First-principles data

At the ωB97M-V//r²SCAN+rVV10 level, the etch step (*Si)2(*SiH)SiF + HCl(g) → (*Si)(*SiH)SiClF + *SiH (HCl breaking the Si-Si back bond) on dimer-reconstructed Si(100)-(2×1) surface with each dimer atom capped by one H (1.18 nm^2 surface supercell) (remark: r2SCAN+rVV10 missed its lab check on barriers) shows an activation barrier (from the adsorbed state) of 1.53 eV, a transition-state energy (relative to the separated reactants) of 1.24 eV, a reverse barrier of 1.75 eV and an overall barrier (largest rise from any state to a later one) of 1.53 eV.
At the CCSD(T)//PBE0-D3(BJ) level, the gas-phase reaction BiH2(NEt2) → BiH3 + EtN=CHMe (remark: not checked against measurements) shows a reaction enthalpy at 298 K of 43.4 kJ/mol.
At the r²SCAN+rVV10//rev-vdW-DF2 level, the reaction AlH(CH3)2I* + Cu* → Al(CH3)2I* + CuH* on Al-terminated θ-CuAl2(001) (remark: this method puts whole depositions too far uphill; the surface itself rearranges) shows a reaction energy (each species adsorbed separately) of 0.01 eV.
At the LDA on r²SCAN+rVV10 geometries level, V_O point defect at the 180° DW on (010) in o-Hf<sub>0.5</sub>Zr<sub>0.5</sub>O<sub>2</sub> (Pca2_1) (same sign of tetragonal distortion in both domains, no polar-layer offset, cations layered along [001], defect of charge +2 at fractional coordinates (0.25, 0.75, 0.25) of the paraelectric parent, 3-coordinated oxygen site, wall area 53 Å² per defect, oxygen stays within its cation tetrahedron as the wall moves) (remark: not checked against measurements) shows a barrier for the same area of wall without the defect of 0.080 eV.
At the optB88-vdW//r²SCAN+rVV10 level, the reaction Hf(NMe2)4 → Hf(NMe2)3* + NMe2* (Hf(NMe2)4 = tetrakis(dimethylamido)hafnium) at a full inhibitor layer of pivalic acid (bound by tBuCOOH → C5H9O2* + ½ H2; 3.8 per nm²), less one molecule per cell, on bare Ru(0001) (1.57 nm² cell) (remark: not checked against measurements; from a constrained structure, not a true saddle; the inhibitors move aside, over an unknown barrier) shows a transition-state energy (relative to the separated reactants) of 2.80 eV, an activation barrier (from the adsorbed state) of 4.07 eV and a shift of the transition-state energy by the inhibitor (inhibited less uninhibited surface, each at its best site) of 5.36 eV.
At the rev-vdW-DF2 level, a 3-atom Cu cluster on monolayer 1T-SnS2 (lowest form found, unreacted with the surface) (remark: the same calculation in r2SCAN+rVV10 missed its lab check; a much lower form may have been missed; rests on an intact structure that is metastable against reacting with the surface) shows a binding energy per atom against isolated adatoms (positive if bound) of -0.49 eV, an energy to detach one atom as an isolated adatom of -1.10 eV, an energy per atom relative to the bulk metal of 1.15 eV and a binding energy per atom against free atoms (positive if bound) of 2.45 eV.
At the HSE06 on r²SCAN geometries level, an O atom (bonded to 2 In and 2 Zn; 2.42 Å from the defect) at an O vacancy (charge +2; the missing O was bonded to 4 In; nearest metals In at 1.7 Å, In at 2.1 Å, In at 2.3 Å, In at 2.5 Å and Zn at 3.2 Å) in non-crystalline In–Ga–Zn oxide with [In]:[Ga]:[Zn] = 5:1:6 (remark: such values missed their lab check; a learned potential made the glass; includes a lasting rearrangement of the glass) shows a quadrupole coupling C_Q of ¹⁷O of 2.02 MHz.
At the HSE06 on r²SCAN geometries level, a Zn atom (bonded to 5 O; 3.46 Å from the defect) at an O vacancy (charge 0; the missing O was bonded to 2 Ga and 1 Zn; nearest metals Zn at 1.6 Å, Ga at 1.8 Å, Ga at 1.8 Å, Zn at 3.2 Å and In at 3.4 Å) in amorphous phase of InGaZnO<sub>4</sub> (270 K/ps quench) (remark: such values missed their lab check; a learned potential made the glass) shows a quadrupole coupling C_Q of ⁶⁷Zn of -23.2 MHz.
According to r²SCAN+rVV10, Cl<sub>2</sub> adsorbed on a freestanding MoS<sub>2</sub> monolayer with one S vacancy per 16 top-layer S sites (coverage 0.72 per nm², reacted: split into Cl (unbound) and Cl (on Mo), 1 Cl-Cl bond opened) (remark: not checked against measurements; other products may be lower) has a reactive adsorption energy from the gas (negative if exothermic) of -2.45 eV.
According to rev-vdW-DF2 with spin-orbit coupling, a 4-layer stack of BN in Ab Ca Bc Cb stacking (stacking notation starts at the bottom, capitals mark anions) (remark: not checked against measurements) has a valence band maximum relative to the vacuum above (at 0.95 of the way from Γ to K) of -6.040 eV, a share of the valence band maximum on layer 1 from the bottom of 0.00 %, a share of the valence band maximum on layer 2 from the bottom of 1 %, a share of the valence band maximum on layer 3 from the bottom of 37 %, a share of the valence band maximum on layer 4 from the bottom of 63 % and a conduction band minimum relative to the vacuum above (at M) of -1.863 eV.
According to HSE06-D3(BJ)//r²SCAN+rVV10, the reaction O-H* + Ru(cymene)(chd) → O-Ru(cymene)(chd·H)* (Ru(cymene)(chd) = (1,3-cyclohexadiene)(p-cymene)ruthenium) at a full inhibitor layer of acetic acid (bound by AcOH + OH* → C2H3O2* + H2O; 0.7 per nm²) on methylated amorphous SiO2 (a model of SiOCH), with 2.8 Si-CH3 and 1.4 OH per nm² (1.45 nm² cell) (remark: not checked against measurements; from a constrained structure, not a true saddle; one patch of a glass that a learned potential made; the slab may have a lower form) has a transition-state energy (relative to the separated reactants) of 1.22 eV, an activation barrier (from the adsorbed state) of 2.10 eV and a shift of the transition-state energy by the inhibitor (inhibited less uninhibited surface, each at its best site) of 1.21 eV.
At the DFT-PBEsol level, rock salt GaN with Gd on 8.33% of the cation sites (stress-free, one quasi-random Ga44Gd4N48 cell) (remark: the same calculation in HSE06 missed its lab check; 4f levels left out) shows a calculated band gap (counting any defect levels) of 0.65 eV.
According to PBEsol + a Boltzmann size-effect model, L12 TiIr<sub>3</sub> (orientation-averaged, single crystal, diffuse surface scattering (p = 0)) (remark: not checked against measurements; its bulk resistivity comes from a calculation that missed its lab check) has a thin-film resistivity at 295 K (5 nm thick) of 19.1 μΩ cm, a thin-film resistivity at 295 K (10 nm thick) of 15.2 μΩ cm, a thin-film resistivity at 295 K (20 nm thick) of 13.2 μΩ cm and a thin-film resistivity at 295 K (50 nm thick) of 12.0 μΩ cm.
At the DFT (r2SCAN) level, RuAl (ruthenium aluminide) (space group Pm-3m, no. 221) (fully relaxed (001)[100] shear deformation) (remark: this method missed its lab check; in r2SCAN an instability sets in before the peak) shows an ideal shear strength (first peak of the true stress) of 23.7 GPa and a ratio of the ideal strength to the shear modulus of 0.177.
At the rev-vdW-DF2 level, SiH<sub>2</sub>I on the Ni/Si-terminated NiSi(111) surface at an initial Si adatom coverage of 2.6 nm⁻² (cell cross-section 1.16 nm^2) shows a shortest bond from adsorbate Si to surface Si of 2.35 Å, a Si-H bond length within the adsorbate of 1.49 Å and a Si-I bond length within the adsorbate of 2.48 Å.
At the r²SCAN+rVV10 level, polar orthorhombic (Pca2_1) ZrO<sub>2</sub>, Ce on 6.25% of cation sites, dopants filling adjacent cation planes in turn, planes normal to the polar phase's c axis (supercell of Zr<sub>30</sub>Ce<sub>2</sub>O<sub>64</sub>, σ<sub>ij</sub> = 0 for all components) shows a lattice constant a of 5.290 Å, a lattice constant b of 5.089 Å and a lattice constant c of 5.109 Å.